DFT results

Calculations on a (111) slab of seligmannite (AsCuPbS3) with r2SCAN+rVV10 yield a surface energy σ of 0.49 J/m2.
Calculations on the (11-20) Mg2O6ScTa surface (R3, rhombohedral) (on: anion) with r2SCAN meta-GGA yield a ΔE_H* (anion site) of 0.37 eV.
Calculations on InZr6N4 (Cmcm) with r2SCAN meta-GGA yield a bulk modulus B of 182 GPa.
Calculations on the (11-20) AlCa3Na3Sb4 surface (P63mc, hexagonal) with r2SCAN+rVV10 yield a surface energy σ of 0.57 J/m2.
With HSE06 hybrid DFT, we obtain for ordered Ge0.75Si0.25O2 (P3221, trigonal) a formation energy from the elements of -1.99 eV/atom.
With r2SCAN+rVV10, we obtain for the (041) surface of In15BSb16 (Cm) a surface energy σ of 0.48 J/m2.
With r2SCAN meta-GGA, we obtain for GaNb4S8 (F-43m) a density ρ of 4.59 g/cm3, a ΔE vs. competing phases of 22 meV per atom, an E_coh of 5.21 eV/atom and a DOS(E_F) of 0.50 per eV per atom.
With the study of doping limits (r2SCAN, against HSE06's band edges), we obtain for Li2InAlTe4 (I-4) an n-type doping limit below the conduction band minimum of 0.54 eV and a p-type doping limit above the VBM of 0.42 eV.
Calculations on S32TcTi15 (Cm, monoclinic) with HSE06 hybrid DFT yield a calculated energy band gap of 0.46 eV.
With r2SCAN meta-GGA, we obtain for a neutral copper-site vacancy (VCu) in AsCuGeSe (Pmn21, orthorhombic) a ΔM_tot per vacancy of 0.00 Bohr magnetons.
Calculations on CoGeMn2 (Imm2, orthorhombic) with r2SCAN meta-GGA yield a density ρ of 7.63 g/cm3, a ΔE vs. competing phases of 92 meV per atom, an E_coh of 3.89 eV/atom and a DOS(E_F) of 0.56 per eV per atom.
Calculations on In2TeSe4 (I4/m) with r2SCAN meta-GGA yield a high-frequency dielectric constant ε_∞ (r2SCAN) of 9.05.